We ran r2SCAN meta-GGA on the lead actinium tantalum oxide PbAcTaO6 (space group P-31c, #163) and found that its ab-plane hole mass is 7.0 m_e and its c-axis hole effective mass is 3.8 m_e.

We ran r2SCAN meta-GGA on Au3InAl (space group P21/m) and found that its stiffness matrix element C46 is -4.2 GPa.

When Li3FeO4 (space group P2/c) is calculated with r²SCAN+U, the energy above hull (E_hull) is 0.0 meV/atom and the crystal density is 3.57 g/cc.

When the Sr-Rh-Sn compound Sr2RhSn8 (space group P4/mmm, #123) is calculated with r2SCAN meta-GGA, the cell volume per atom is 26 Å³ per atom.

We ran r2SCAN meta-GGA on the Sr-Mg-Cd compound SrMg2Cd4 (space group I4/mmm, #139) and found that its principal component of the electric field gradient at the strontium site is 0.20 ×10²¹ V/m², its strontium electric field gradient (EFG) asymmetry parameter is 0.00, its Sr NQCC (absolute value) is 1.47 MHz, its position of the highest-frequency peak in the strontium NQR spectrum is 0.246 MHz, its principal component of the electric field gradient at the magnesium site is -0.33 ×10²¹ V/m² and its magnesium electric field gradient (EFG) asymmetry parameter is 0.00.

We ran r²SCAN+U on Na4NiTeO6 (space group P-1) and found that its stiffness matrix element C45 is -6.3 GPa, its stiffness matrix element C46 is 0.7 GPa and its stiffness matrix element C56 is 4.2 GPa.

We ran r²SCAN shifted to the HSE06 gap on the strontium copper neptunium oxide SrCuNpO5 (space group P-1, #2) and found that its index of refraction at 589 nm along a principal axis tilted 36° from a is 2.01, its refractive index at 21° from [001] at a wavelength of 589 nm is 2.10 and its refractive index n at 11° from [010] (λ = 589 nm) is 2.26.

When the Sc-Mg-Ru compound Sc5MgRu4 (space group P4/mmm, #123) is calculated with r2SCAN meta-GGA, the real part of the relative permittivity at 633 nm is 3.5 and the imaginary part of the dielectric function at 633 nm is 13.

When the barium neptunium ruthenium oxide Ba2NpRuO6 (space group Fm-3m, #225) is calculated with r²SCAN+U, the shortest Ru–O distance is 2.00 Å, the shortest Np–O distance is 2.20 Å and the shortest Ba–O distance is 2.97 Å.

When C10H10Cl4OTi2 (space group P21/c) is calculated with r²SCAN+rVV10, the conduction-band effective mass at 2° from the a axis is 4.5 m_e and the electron effective mass along [010] is 28 m_e.

When the strontium nickel manganese nitride Sr8NiMn2N8 (space group C2/m, #12) is calculated with r2SCAN meta-GGA, the net magnetization is 0.1 μB/atom.

When GeSiSe3 (space group P-31m, #162) is calculated with r²SCAN+rVV10, the principal component of the electric field gradient at the germanium site is 0.85 ×10²¹ V/m², the germanium electric field gradient (EFG) asymmetry parameter is 0.00, the Ge NQCC (absolute value) is 4.02 MHz, the position of the highest-frequency peak in the germanium NQR spectrum is 0.669 MHz, the principal component of the electric field gradient at the silicon site is -2.82 ×10²¹ V/m² and the silicon electric field gradient (EFG) asymmetry parameter is 0.00.